- V_Si near the Si3N4/Si(001) interface, site with 4 bonded Si neighbours, 5.4 Å into Si from interface 1: HSE06 (remark: one site in one model; one charge is only metastable; this method missed its lab check) vertical level above valence band of Si (charge +2 to +1) 0.04 eV, relaxation energy after the vertical transition (charge +2 to +1) 0.16 eV, vertical level above valence band of Si (charge +1 to +2) -0.30 eV, relaxation energy after the vertical transition (charge +1 to +2) 0.17 eV, mass-weighted displacement ΔQ between the charge states (+2/+1) 2.4 amu^½ Å